DFT results

scattering in proportion to the density of states in r2SCAN with spin-orbit coupling predicts that CsMgBi [P4/nmm] (temperature: 300, doping: 20) has an n-type Seebeck coefficient S (n = 10²⁰ cm⁻³, T = 300 K, scattering rate ∝ DOS) of -34 μV K⁻¹ and a thermopower at p = 10²⁰ cm⁻³ and T = 300 K with a scattering rate proportional to the density of states of 36 μV K⁻¹.